First-principles data

Within HSE06 on r2SCAN geometries, an O atom (bonded to 3 In and 1 Ga; 3.30 Å from the defect) at an O vacancy (charge 0; the missing O was bonded to 2 Ga and 1 Zn; nearest metals Zn at 1.5 Å, Ga at 1.5 Å, Ga at 2.6 Å, In at 3.3 Å and In at 3.8 Å) in amorphous InGaZnO4 of low density (5.24 g/cm³) (remark: such values missed their lab check; a learned potential made the glass; includes a lasting rearrangement of the glass) is found to have a ¹⁷O quadrupole coupling constant (C_Q) of 1.37 MHz.